Task: estimate the GAM result for orthorhombic Fe$_{3}$Ir$_{2}$PdNi$_{6}$ (Pmm2).
Answer: DOS within ~0.4 eV of E$_{F}$ 0.831 states/eV per atom, spin polarisation in the vicinity of the Fermi level -37.35 % and largest atomic spin magnetic moment 3.117 Bohr magnetons

Q: What does GGA-PBEsol give for trigonal Cr$_{3}$NbZr$_{2}$N$_{6}$ (P3m1) (in the Cr$_{3}$NbTi$_{2}$N$_{6}$ lattice)?
A: The ⟨d$_{NN}$⟩ is 2.052 Å and the mean distance between the zirconium site and the 6 closest atoms is 2.184 Å.

Task: estimate the WC result for tetragonal Ta$_{4}$RhNi (I422).
Answer: DOS within ~0.2 eV of E$_{F}$ 0.854 states/eV per atom

Task: estimate the HSE result for TiRu2Si (Fm-3m) (-0.5% uniaxial strain along [110]).
Answer: calculated lowest direct band-gap energy E$_{dir}$ 1.210 eV

Q: What does rev-vdW-DF2 give for triclinic PbAs$_{2}$O$_{2}$F$_{8}$ (P$\bar{1}$)?
A: The atomic volume is 15.0 Å3/atom.

Task: estimate the GGA-PBEsol result for cubic ZrRuCoAl (F$\bar{4}$3m).
Answer: ΔH$_{f}$ -0.62 eV per atom

Task: estimate the r²SCAN+D3(BJ) result for C3S8 (P-1) (remark: without LO-TO splitting).
Answer: highest Γ-point phonon frequency 1440 cm⁻¹

Task: estimate the WC result for Sr2CuSb (Fm-3m).
Answer: incompressibility 39 GPa

Q: What does r²SCAN+D3(BJ) give for rhombohedral TiSnPtS$_{6}$ (R3)?
A: The ΔH$_{f}$ is -0.82 eV per atom.

Task: estimate the rev-vdW-DF2 result for NbI5 (P-1) (at 8 GPa) (remark: doubtful: the gap is so narrow that the bands may be crossed or inverted).
Answer: calculated lowest direct band-gap energy E$_{dir}$ 0.136 eV

Task: estimate the MACE-MPA-0 (machine-learned potential) result for orthorhombic Ni$_{2}$AlB$_{2}$ (Cmmm).
Answer: lowest optical-branch frequency at the BZ center (negative for an imaginary mode) 101.9 cm⁻¹

Task: estimate the r²SCAN+rVV10 result for monoclinic V$_{2}$CrTe$_{6}$ (C2/m).
Answer: atomic volume 26.1 Å3/atom

Q: What does HSE give for Pb3SnSeTe2S (Pmm2) (-1.6% biaxial strain in the (001) plane) (remark: doubtful: the cell may not be fully relaxed)?
A: The unit cell dimension c is 8.953 Å, the density ρ is 7.627 g/cm³, the ⟨d$_{NN}$⟩ is 3.022 Å, the shortest Se–neighbor distance in the first coordination shell is 2.975 Å, the maximum distance from Se to its first-shell neighbors is 3.108 Å and the (001) out-of-plane strain is 0.768 %.

Task: estimate the PBEsol+DMFT result for orthorhombic Cu$_{3}$GaS$_{6}$ (Cmmm).
Answer: largest screened d-shell local moment in the paramagnetic phase 0.014 Bohr magnetons, maximum equal-time d-shell moment 0.432 Bohr magnetons and quasi-particle mass in units of the bare band mass 1.004

Task: estimate the rMS-RPBEl result for rhombohedral Nb$_{3}$Ru$_{4}$In (R$\bar{3}$m).
Answer: calculated energy gap 0.00 eV

Q: What does MACE-MPA-0 (machine-learned potential) give for tetragonal HfTi$_{5}$Fe$_{4}$Cu$_{2}$ (I4/mmm)?
A: The elastic constant C$_{44}$ is 64.87 GPa, the Poisson's ratio ν$_{H}$ in the Hill approximation is 0.318, the speed of sound (longitudinal, polycrystalline) is 5.413 km s⁻¹, the transverse elastic wave velocity in the polycrystal is 2.798 km s⁻¹ and the θ$_{D}$^el is 388.3 K.

Q: What does HISS give for Sr2AsI (R-3m)?
A: The calculated energy gap is 2.41 eV.

Task: estimate the HSE result for orthorhombic Mg$_{2}$Zn$_{3}$Se$_{5}$ (Imm2).
Answer: calculated energy gap 2.77 eV

Task: estimate the vdW-DF-C09 result for AgTeS2 (Pmn21) (at 3 GPa).
Answer: calculated energy gap 0.00 eV

Q: What does optB86b-vdW give for orthorhombic Cu$_{6}$In$_{2}$SnSb (Pmm2) (in the Ni$_{6}$In$_{2}$SnSb lattice)?
A: The calculated energy gap is 0.00 eV.

Q: What does HSE give for CrB-type scandium monosilicide (+3% equibiaxial strain in (100))?
A: The calculated energy gap is 0.00 eV.
Measurements on unstrained ScSi (Cmcm) find a band gap of 0 eV (metallic, no gap).

Q: What does GGA-PBEsol give for tetragonal Ba$_{2}$Cu$_{4}$Sn$_{3}$Bi (P$\bar{4}$m2) (in the Ba$_{2}$Pd$_{4}$Sn$_{3}$Bi lattice)?
A: The DOS within ~0.2 eV of E$_{F}$ is 0.475 states/eV per atom.

Task: estimate the MACE-MPA-0 (machine-learned potential) result for trigonal CaSrSc$_{4}$O$_{8}$ (P$\bar{3}$1m).
Answer: atomic volume 16.8 Å3/atom

Q: What does LDA give for orthorhombic Sr$_{2}$IrPtGa$_{4}$ (Amm2)?
A: The DOS within ~0.2 eV of E$_{F}$ is 0.449 states/eV per atom.

Task: estimate the AM05 result for trigonal TiV$_{3}$In$_{2}$Ge$_{2}$ (P3m1) (remark: doubtful: it includes the strain energy of another functional's geometry).
Answer: ΔH$_{f}$ 0.09 eV per atom

Q: What does GGA-PBEsol give for tetragonal ZrPt$_{5}$Ag$_{2}$ (I4/mmm) (in the ZrPt$_{5}$Cu$_{2}$ lattice)?
A: The incompressibility is 324 GPa.

Q: What does SevenNet-l3i5 (machine-learned potential) give for rhombohedral Sr$_{2}$PtNiO$_{6}$ (R$\bar{3}$) (-0.5% equibiaxial strain in (11$\bar{2}$0))?
A: The elastic strain energy is 0.282 meV/atom and the avg. in-plane stress (+ = tension) is -0.699 GPa.

Q: What does AM05 give for wurtzite CdO (P63mc) (+1% uniaxial strain along [11-20])?
A: The lowest optical-branch frequency at the BZ center (negative for an imaginary mode) is 65.22 cm⁻¹.

Task: estimate the r²SCAN+D3(BJ) result for monoclinic vanadium ditelluride.
Answer: DOS within ~0.2 eV of E$_{F}$ 0.508 states/eV per atom

Q: What does WC give for hexagonal BaYSi$_{4}$ (P6/mmm) (remark: doubtful: it includes the strain energy of another functional's geometry)?
A: The ΔH$_{f}$ is -0.50 eV per atom.

Q: What does AM05 give for Ca5In4Sn (P4/mmm)?
A: The DOS within ~0.2 eV of E$_{F}$ is 0.495 states/eV per atom.

Q: What does GGA-PBEsol give for rhombohedral Mg$_{7}$CdO$_{8}$ (R$\bar{3}$m)?
A: The reciprocal of the direction-averaged inverse hole effective mass is 3.699 mₑ.